First-principles data

CaPtAuAl2 (space group P4/nmm) by PET-OMAD-S (machine-learned potential) → elastic constant C44 25.22 GPa, ν_VRH 0.401, speed of sound (longitudinal, polycrystalline) 3.826 km/s, aggregate shear-wave velocity VS 1.558 km/s, Debye temperature (elastic) 196.3 K
Al4 Co2 Ir1 Rh1 (space group P4/mmm) by MACE-MPA-0 (machine-learned potential) → elastic constant C44 130.1 GPa, frequency of the highest optical mode at Γ in the computed cell 421.9 cm⁻¹, mixing energy relative to RhCoAl2 and IrCoAl2 in the P4/mmm structure 0.776 meV atom⁻¹, ν_VRH 0.276, speed of sound (longitudinal, polycrystalline) 6.441 km/s, aggregate shear-wave velocity VS 3.583 km/s
PtPd2Ni4 (space group R3m) by EAM (force field) → elastic constant C44 48.46 GPa, ν_VRH 0.351, speed of sound (longitudinal, polycrystalline) 4.419 km/s, aggregate shear-wave velocity VS 2.119 km/s, Debye temperature (elastic) 303.9 K
Sc3Cu2Al (space group P4/mmm) by PET-OMat-S (machine-learned potential) → elastic constant C44 61.35 GPa, ν_VRH 0.291, speed of sound (longitudinal, polycrystalline) 5.529 km/s, aggregate shear-wave velocity VS 3.002 km/s, Debye temperature (elastic) 380.8 K
Rh4 Sc3 Zn1 (space group R-3m) by PET-OMat-S (machine-learned potential) → elastic constant C44 55.69 GPa, ν_VRH 0.316, speed of sound (longitudinal, polycrystalline) 5.248 km/s, aggregate shear-wave velocity VS 2.720 km/s, Debye temperature (elastic) 359.8 K
Hf2AlC MAX phase (space group P63/mmc) by PET-MAD-S 1.6 (machine-learned potential) → elastic constant C44 114.2 GPa, ν_VRH 0.169, speed of sound (longitudinal, polycrystalline) 5.303 km/s, aggregate shear-wave velocity VS 3.348 km/s, Debye temperature (elastic) 432.4 K
Co2 Hf3 Rh1 (space group P4/mmm) by SevenNet-l3i5 (machine-learned potential) → elastic constant C44 6.33 GPa, ν_VRH 0.457, speed of sound (longitudinal, polycrystalline) 3.824 km/s, aggregate shear-wave velocity VS 1.080 km/s, Debye temperature (elastic) 144.4 K
Li4 S1 Se1 (space group P4/mmm) by PET-OMat-S+D3(BJ) (machine-learned potential) → elastic constant C44 32.48 GPa, ν_VRH 0.208, speed of sound (longitudinal, polycrystalline) 5.809 km/s, aggregate shear-wave velocity VS 3.525 km/s, Debye temperature (elastic) 465.4 K
IrNi5 (space group P-62m) by MACE-MPA-0 (machine-learned potential) → elastic constant C44 72.85 GPa, ν_VRH 0.320, speed of sound (longitudinal, polycrystalline) 5.475 km/s, aggregate shear-wave velocity VS 2.819 km/s, Debye temperature (elastic) 415.0 K
Cu1 Mg4 Rh1 (space group I422) by PET-MAD-S 1.6 (machine-learned potential) → elastic constant C44 29.66 GPa, ν_VRH 0.309, speed of sound (longitudinal, polycrystalline) 4.967 km/s, aggregate shear-wave velocity VS 2.610 km/s, Debye temperature (elastic) 331.9 K
Fe3 Mn3 Ni4 (space group P4/mmm) by PET-OMat-S (machine-learned potential) → elastic constant C44 128.2 GPa, ν_VRH 0.188, speed of sound (longitudinal, polycrystalline) 5.109 km/s, aggregate shear-wave velocity VS 3.168 km/s, Debye temperature (elastic) 465.5 K
Fe3 Si1 V2 (space group P6_3/mmc) by MACE-MPA-0 (machine-learned potential) → elastic constant C44 52.37 GPa, ν_VRH 0.317, speed of sound (longitudinal, polycrystalline) 6.566 km/s, aggregate shear-wave velocity VS 3.401 km/s, Debye temperature (elastic) 496.6 K
As1 P6 Sb1 (space group R3) by PET-OMat-S (machine-learned potential) → elastic constant C44 32.82 GPa, frequency of the highest optical mode at Γ in the computed cell 384.6 cm⁻¹, mixing energy relative to AsP3 and SbP3 in the R3 structure 6.433 meV atom⁻¹, ν_VRH 0.231, speed of sound (longitudinal, polycrystalline) 4.025 km/s, aggregate shear-wave velocity VS 2.380 km/s
C3 Nb1 Ta2 (space group P-3m1) by PET-OMAD-S (machine-learned potential) → elastic constant C44 195.2 GPa, ν_VRH 0.285, speed of sound (longitudinal, polycrystalline) 6.309 km/s, aggregate shear-wave velocity VS 3.459 km/s, Debye temperature (elastic) 516.7 K
Hf3Cu (space group P4/mmm) by PET-OMat-S (machine-learned potential) → elastic constant C44 73.57 GPa, ν_VRH 0.291, speed of sound (longitudinal, polycrystalline) 3.859 km/s, aggregate shear-wave velocity VS 2.094 km/s, Debye temperature (elastic) 258.3 K
Al3 Ba5 Ga2 Sn1 (space group P-6m2) by PET-MAD-S 1.6 (machine-learned potential) → elastic constant C44 22.13 GPa, ν_VRH 0.224
Ca5 Ir3 O6 S6 (space group P-62m) by SevenNet-l3i5 (machine-learned potential) → elastic constant C44 38.26 GPa, frequency of the highest optical mode at Γ in the computed cell 427.6 cm⁻¹, mixing energy relative to Ca5Ir3O12 and Ca5Ir3S12 in the P-62m structure 274.4 meV atom⁻¹, ν_VRH 0.366
Ga1 O2 S1 Sb1 (space group P4mm) by PBEsol → elastic constant C44 1.77 GPa, ν_VRH 0.402
Bi3 O6 Sc1 (space group R-3) by SevenNet-0 (machine-learned potential) → elastic constant C44 27.74 GPa, frequency of the highest optical mode at Γ in the computed cell 555.5 cm⁻¹, ν_VRH 0.310, speed of sound (longitudinal, polycrystalline) 3.688 km/s, aggregate shear-wave velocity VS 1.933 km/s, Debye temperature (elastic) 254.3 K
Cu1 Ni1 P2 Sr2 (space group P-6m2) by PET-OMat-S (machine-learned potential) → elastic constant C44 38.41 GPa, ν_VRH 0.234, speed of sound (longitudinal, polycrystalline) 5.139 km/s, aggregate shear-wave velocity VS 3.030 km/s, Debye temperature (elastic) 365.0 K
Au1 Cu1 Sn1 (space group F-43m) by PBEsol → elastic constant C44 20.37 GPa, ν_VRH 0.416, speed of sound (longitudinal, polycrystalline) 3.423 km/s, aggregate shear-wave velocity VS 1.301 km/s, Debye temperature (elastic) 165.8 K
Ag3 Cu4 (space group I4/mmm) by MACE-MPA-0 (machine-learned potential) → elastic constant C44 55.62 GPa, ν_VRH 0.386, speed of sound (longitudinal, polycrystalline) 3.764 km/s, aggregate shear-wave velocity VS 1.624 km/s, Debye temperature (elastic) 223.2 K
ZrPdAg (space group P63/mmc) by PET-OMAD-S (machine-learned potential) → elastic constant C44 32.81 GPa, ν_VRH 0.408, speed of sound (longitudinal, polycrystalline) 4.263 km/s, aggregate shear-wave velocity VS 1.682 km/s, Debye temperature (elastic) 218.3 K
Fe3Co2Pd (space group P4/mmm) by MACE-MPA-0 (machine-learned potential) → elastic constant C44 112.3 GPa, ν_VRH 0.331
Nb1 Zn3 Zr4 (space group P4/mmm) by SevenNet-0 (machine-learned potential) (remark: doubtful: it relaxed to a cell whose proportions differ from the given one's by over 8%) → elastic constant C44 19.75 GPa, ν_VRH 0.448
La1 Pd1 Si1 (space group I4_1md) by PET-OMAD-S (machine-learned potential) → elastic constant C44 21.81 GPa, ν_VRH 0.405, speed of sound (longitudinal, polycrystalline) 4.155 km/s, aggregate shear-wave velocity VS 1.661 km/s, Debye temperature (elastic) 201.2 K
V3WB8 (space group P6/mmm) by MACE-MPA-0 (machine-learned potential) → elastic constant C44 237.8 GPa, frequency of the highest optical mode at Γ in the computed cell 928.0 cm⁻¹, mixing energy relative to VB2 and WB2 in the P6/mmm structure -20.23 meV atom⁻¹, ν_VRH 0.207, speed of sound (longitudinal, polycrystalline) 9.366 km/s, aggregate shear-wave velocity VS 5.692 km/s
Al1 Po2 Tl1 (space group I4/mcm) by PET-MAD-S 1.6 (machine-learned potential) → elastic constant C44 12.57 GPa, ν_VRH 0.289, speed of sound (longitudinal, polycrystalline) 2.214 km/s, aggregate shear-wave velocity VS 1.206 km/s, Debye temperature (elastic) 122.8 K
Ga1 La4 Zn3 (space group R-3m) by PET-OMat-S (machine-learned potential) → elastic constant C44 17.98 GPa, ν_VRH 0.299, speed of sound (longitudinal, polycrystalline) 3.381 km/s, aggregate shear-wave velocity VS 1.810 km/s, Debye temperature (elastic) 201.4 K
Ir4 Nb5 Pd1 (space group P4/mmm) by SevenNet-0 (machine-learned potential) → elastic constant C44 63.74 GPa, ν_VRH 0.407, speed of sound (longitudinal, polycrystalline) 4.633 km/s, aggregate shear-wave velocity VS 1.835 km/s, Debye temperature (elastic) 244.1 K
Au2 La1 Zn2 (space group I4/mmm) by PET-MAD-S 1.6 (machine-learned potential) → elastic constant C44 27.14 GPa, ν_VRH 0.424
Ce6 Mg1 Sn1 (space group P4/mmm) by PET-OMat-S (machine-learned potential) → elastic constant C44 34.46 GPa, frequency of the highest optical mode at Γ in the computed cell 201.0 cm⁻¹, ν_VRH 0.194, speed of sound (longitudinal, polycrystalline) 3.122 km/s, aggregate shear-wave velocity VS 1.925 km/s, Debye temperature (elastic) 208.6 K